{"formula": "KRb3Sr4Bi4", "sg": "I4mm", "xc": "SevenNet-0+D3(BJ) (machine-learned potential)", "remark": "doubtful: it relaxed to a cell whose proportions differ from the given one's by over 8%", "lowest zone-center optical phonon frequency (negative if imaginary) [cm^-1]": 33.86}
{"formula": "IrN2 (iridium pernitride)", "sg": "P21/c", "case": "+2.4% uniaxial strain along [010], other dimensions held", "xc": "HSE06 hybrid DFT", "lowest zone-center optical phonon frequency (negative if imaginary) [cm^-1]": 179.0}
{"formula": "Ti4Mg3", "sg": "P6/mmm", "case": "on the lattice of Ti4Al3", "xc": "HSE06 hybrid DFT", "lowest zone-center optical phonon frequency (negative if imaginary) [cm^-1]": -109.7}
{"formula": "BeCN2", "sg": "I-4m2", "xc": "DFT (PBEsol)", "lowest zone-center optical phonon frequency (negative if imaginary) [cm^-1]": 358.6, "average high-frequency dielectric constant": 3.731, "n∞ (orientational average)": 1.931, "signed birefringence (nε − nω)": 0.709}
{"formula": "Hf2ZrRh", "sg": "P4/mmm", "case": "+1.6% uniaxial strain along [110]", "xc": "SG4", "lowest zone-center optical phonon frequency (negative if imaginary) [cm^-1]": 78.54}
{"formula": "Sr2Pt2GaGe", "sg": "P4mm", "xc": "r2SCAN meta-GGA", "lowest zone-center optical phonon frequency (negative if imaginary) [cm^-1]": 10.77}
{"formula": "MnN (manganese mononitride)", "sg": "P-62m", "xc": "DFT (PBEsol)", "lowest zone-center optical phonon frequency (negative if imaginary) [cm^-1]": 83.69}
{"formula": "TiGaSi", "sg": "Cmcm", "case": "+2.4% biaxial strain in the (001) plane, other dimensions held", "xc": "r2SCAN meta-GGA", "lowest zone-center optical phonon frequency (negative if imaginary) [cm^-1]": 96.42}
{"formula": "Ta2O5 (tantalum pentoxide)", "sg": "Cmmm", "case": "started as P2/m", "xc": "r2SCAN meta-GGA", "lowest zone-center optical phonon frequency (negative if imaginary) [cm^-1]": -34.07}
{"formula": "ordered AlP0.75Sb0.25", "sg": "P3m1", "case": "on the lattice of Ga4P3Sb", "xc": "MACE-MPA-0 (machine-learned potential)", "lowest zone-center optical phonon frequency (negative if imaginary) [cm^-1]": 59.69}
{"formula": "Rb2AgInF6", "sg": "Fm-3m", "xc": "WC", "lowest zone-center optical phonon frequency (negative if imaginary) [cm^-1]": -86.31}
{"formula": "half-Heusler MgPtSb", "sg": "F-43m", "xc": "PET-OMat-S (machine-learned potential)", "lowest zone-center optical phonon frequency (negative if imaginary) [cm^-1]": 122.9}
{"formula": "ZrTi5O3", "sg": "P31m", "xc": "r2SCAN meta-GGA", "lowest zone-center optical phonon frequency (negative if imaginary) [cm^-1]": 156.3}
{"formula": "PtGaGe", "sg": "F-43m", "xc": "PET-OMat-S (machine-learned potential)", "lowest zone-center optical phonon frequency (negative if imaginary) [cm^-1]": 152.3}
{"formula": "Na2SnO3 (sodium stannate)", "sg": "C2/c", "xc": "DFT (PBEsol)", "lowest zone-center optical phonon frequency (negative if imaginary) [cm^-1]": 108.2, "average high-frequency dielectric constant": 3.134, "n∞ (orientational average)": 1.770}
{"formula": "ordered Mg0.5Zn0.5S", "sg": "P-4m2", "case": "+2% biaxial strain in the (001) plane", "xc": "DFT (PBEsol)", "lowest zone-center optical phonon frequency (negative if imaginary) [cm^-1]": 103.7, "average high-frequency dielectric constant": 5.061, "n∞ (orientational average)": 2.250, "signed birefringence (nε − nω)": -0.054}
{"formula": "Au2SiSe3", "sg": "Cmc21", "xc": "HSE06+D3", "lowest zone-center optical phonon frequency (negative if imaginary) [cm^-1]": 32.34}
{"formula": "MgFePt2", "sg": "P4/mmm", "case": "+1% biaxial strain in the (001) plane", "xc": "DFT (PBEsol)", "lowest zone-center optical phonon frequency (negative if imaginary) [cm^-1]": 83.49}
{"formula": "Sn4CGe3", "sg": "Amm2", "xc": "r2SCAN meta-GGA", "lowest zone-center optical phonon frequency (negative if imaginary) [cm^-1]": 32.44}
{"formula": "trigonal Se", "sg": "P3121", "case": "-1.5% biaxial strain in the (10-10) plane", "xc": "r2SCAN+D3(BJ)", "lowest zone-center optical phonon frequency (negative if imaginary) [cm^-1]": 107.7}
{"formula": "In3Ga2Al2Sb7", "sg": "I-4m2", "xc": "PET-MAD-S 1.6+D3(BJ) (machine-learned potential)", "lowest zone-center optical phonon frequency (negative if imaginary) [cm^-1]": 31.50, "κl,avg (300 K) [W/m-K]": 10.63, "lattice thermal conductivity κ⊥ (normal to c) at room temperature [W/m-K]": 12.67, "directionally averaged lattice thermal conductivity at room temperature without isotope scattering [W/m-K]": 10.71}
{"formula": "YSc2InN4", "sg": "P4/mmm", "case": "+2% biaxial strain in the (001) plane", "xc": "SOGGA", "lowest zone-center optical phonon frequency (negative if imaginary) [cm^-1]": -139.2}
{"formula": "Mg2Cd2Hg2TeS5", "sg": "C2", "case": "+1.5% uniaxial strain along [010]", "xc": "HSE06 hybrid DFT", "lowest zone-center optical phonon frequency (negative if imaginary) [cm^-1]": 23.94}
{"formula": "Hf2InN", "sg": "P63/mmc", "case": "+2% biaxial strain in the (11-20) plane", "xc": "PET-MAD-S 1.6 (machine-learned potential)", "lowest zone-center optical phonon frequency (negative if imaginary) [cm^-1]": 40.95}
{"formula": "Ba2IrCu", "sg": "R3m", "case": "+1.5% biaxial strain in the (0001) plane", "xc": "r2SCAN meta-GGA", "lowest zone-center optical phonon frequency (negative if imaginary) [cm^-1]": 54.78}
{"formula": "SnHgSe2", "sg": "R3m", "xc": "rVV10", "lowest zone-center optical phonon frequency (negative if imaginary) [cm^-1]": 20.86}
{"formula": "Ni2AuAl", "sg": "P4/mmm", "xc": "DFT (PBEsol)", "lowest zone-center optical phonon frequency (negative if imaginary) [cm^-1]": 126.5}
{"formula": "C2F6S", "sg": "P21/m", "case": "at 2 GPa", "xc": "PET-MAD-S 1.6+D3(BJ) (machine-learned potential)", "lowest zone-center optical phonon frequency (negative if imaginary) [cm^-1]": -39.17}
{"formula": "SrAsH", "sg": "P21/m", "xc": "r2SCAN meta-GGA", "lowest zone-center optical phonon frequency (negative if imaginary) [cm^-1]": 63.80}
{"formula": "ordered Cs2Si0.5Ge0.5S3", "sg": "Cm", "xc": "r2SCAN meta-GGA", "lowest zone-center optical phonon frequency (negative if imaginary) [cm^-1]": 28.19}
{"formula": "KRbLaYTe4", "sg": "P2/m", "case": "-0.8% biaxial strain in the (001) plane", "xc": "SOGGA", "lowest zone-center optical phonon frequency (negative if imaginary) [cm^-1]": 43.94}
{"formula": "ordered Cd0.2Hg0.6Zn0.2Se", "sg": "Imm2", "xc": "Stillinger-Weber (force field)", "lowest zone-center optical phonon frequency (negative if imaginary) [cm^-1]": 36.65}